At the DD-RSH-CAM with spin-orbit coupling level, Cd2GeSe4 (#82) shows a calculated DD-RSH-CAM Eg(min. direct) − Eg(fundamental) of 0.00 eV.
According to AMSET without the carriers' screening of phonons (r2SCAN's bands fitted to HSE06's, with spin-orbit coupling), MgGeP2 (#122) has an AMSET-calculated electron mobility μe at 600 K of 94 cm²/Vs, an AMSET power factor at 600 K and optimal electron doping of 29.5 μW/(cm K²), an AMSET-predicted Seebeck coefficient α at 600 K for 10¹⁹ cm⁻³ electron doping of -357 uV/K, a peak n-type ZT at 600 K with an assumed lattice thermal conductivity of 0.93, an AMSET-calculated n-type mobility at 600 K along the axis with the second-highest mobility of 89 cm²/Vs and an intrinsic electron–polar-phonon scattering rate at 600 K of 42.0 per ps.
At the r²SCAN level, Zn3Sr2Ge (#25) (wavelength: 633, thickness: 10) shows a ΔR between polarizations at 633 nm of 45 points.
At the GGA-PBEsol level, Sn4RuMg (#140) shows an enthalpy of formation of -0.24 eV atom⁻¹.
According to r²SCAN, OsBi6O12 (#2) has an enthalpy of formation of -1.25 eV atom⁻¹.
According to r²SCAN, moganite (SiO2) has a mass density of 2.63 g/cm³, a decomposition energy (negative if stable) of -388 meV per atom and a cohesive energy of 6.47 eV atom⁻¹. In experiments on SiO2 (phase not stated), the cohesive energy is 1857 kJ/mol (atomisation enthalpy). In experiments on SiO2 (α), the density is 2.6 g/cm³.
At the r2SCAN+rVV10 level, BaSF (#12) shows an enthalpy of formation of -2.98 eV atom⁻¹.
At the r2SCAN+rVV10 level, BiRhMg (#62) shows a mass density of 8.95 g/cm³, a decomposition energy (negative if stable) of 133 meV per atom, a cohesive energy of 3.63 eV atom⁻¹ and a DOS at EF of 0.52 per eV per atom.